LaScN2 [P4/nmm] was studied in HSE06 hybrid DFT, where its ΔHf equals -1.55 eV per atom.

Within r2SCAN+rVV10, the nickel uranium oxide Ni2UO6 [P312, No. 149] is found to have a ΔHf of -2.02 eV per atom.

Within r2SCAN meta-GGA, Mo5Si3C Nowotny phase is found to have a ΔHf of -0.32 eV per atom.

the calcium vanadium oxide CaVO3 [P2_1/c, No. 14] was studied in r2SCAN+U, where its ΔHf equals -2.95 eV per atom.

Within r2SCAN meta-GGA, ordered TiNI0.5Cl0.5 [P2_1/m, No. 11] is found to have a ΔHf of -1.58 eV per atom.

WOsPt intermetallic [Pnma, No. 62] was studied in r2SCAN meta-GGA, where its ΔHf equals -0.06 eV per atom.

SO3I2Cl [P-1] was studied in HSE06+D3, where its ΔHf equals -0.63 eV per atom.

the sodium niobium technetium telluride Na2Nb3Tc3Te6 [P-6, No. 174] was studied in r2SCAN+rVV10, where its ΔHf equals -0.59 eV per atom.